Simulation summary

At the rev-vdW-DF2 level, the reaction CH3CH2OH* → CH2CH2OH* + H* on Mo(110) precovered with 5.3 Br per nm² (1.12 nm² cell) (remark: this method missed its lab check on clean surfaces' barriers; the layer rearranges into a higher form than its reference, and a lower one may exist) shows a forward activation barrier from the adsorbed reactant of 0.98 eV and a reverse activation barrier from the separately adsorbed products of 1.00 eV.
At the r²SCAN+rVV10 level, monoclinic Hf0.5Zr0.5O2, space group P21/c, with Ti substituted on 9.38% of the cation sublattice (zero stress, one Zr15Hf14Ti3O64 special quasirandom structure (SQS)) shows a crystallographic density of 7.642 g/cm3 and an ω_eff of the polar phonons of 340 cm-1.
According to transition-state theory on r²SCAN+rVV10, the reaction O-H* + Hf(NMe2)4 → O-Hf(NMe2)3* + HNMe2 (Hf(NMe2)4 = tetrakis(dimethylamido)hafnium) at a full inhibitor layer of pyridine (bound by pyridine + H* → C5H6N*; 1.4 per nm²) on amorphous TiO2 surface with an OH density of 4.1 nm⁻² (cell footprint 1.46 nm², gas pressure set to 10 Pa) (remark: not checked against measurements; from a constrained structure, not a true saddle; includes a rearrangement of the surface; one patch of a glass that a learned potential made; the reference layer relaxed to a lower form; with estimated vibrations) has a log10 of the rate constant of the reverse reaction in s⁻¹ at 250 °C of 4.0.
At the RPBE on rescaled r²SCAN geometries level, a self-supporting film (orientation (110), thickness 0.63 nm) of AlRh (space group Pm-3m, No. 221) (3 monolayers, 300 K, transport along [001]) (remark: not checked against measurements) shows a width-normalised ballistic conductance for a chemical potential shift of -0.2 eV of 5.83 G₀/nm, a width-normalised ballistic conductance for a chemical potential shift of -0.1 eV of 6.14 G₀/nm, a width-normalised ballistic conductance for a chemical potential shift of +0.1 eV of 6.95 G₀/nm and a width-normalised ballistic conductance for a chemical potential shift of +0.2 eV of 7.00 G₀/nm.
According to B3LYP-D4/C-PCM with no outer waters, [Ru(SO4)(H2O)5] in aqueous solution (octahedral, singlet, ligand bound by 1 sulfuryl O; ligand, in any protonation state: sulfate) (remark: a structure keeps a stray imaginary mode) has a harmonic frequency of the highest-energy normal mode of 3808 cm-1.
According to rev-vdW-DF2, O(ads) on Ru(0001) with an existing CO coverage of 5.9 nm⁻² (periodic surface cell of 1.02 square nanometres) has a q_ads (Bader) of -0.84 e, a Δφ on adsorption of 0.02 eV and a highest harmonic wavenumber of the adsorbate of 467 cm-1.
According to r²SCAN-D4//ωB97X-D3(BJ), gaseous WOCl4(SMe2) (name: tetrachloro(dimethyl sulfide)oxotungsten) (remark: not checked against measurements; DFT may falsely share the charge between the ion's pieces) has an adiabatic ionization potential (cation consists of loosely bound fragments) of 8.48 eV.
According to r²SCAN+rVV10, polar orthorhombic (Pca21) HfO2 with Ni on 3.12% of the cation sites and compensating vacancies on 1.56% of the O sites (stress-free, one quasi-random Hf31NiO63 cell, uniform polarization reversal with the polar and spacer layers swapping roles) (remark: not checked against measurements; another path to the same state is lower) has a polarisation switching barrier of 99.0 meV per formula unit.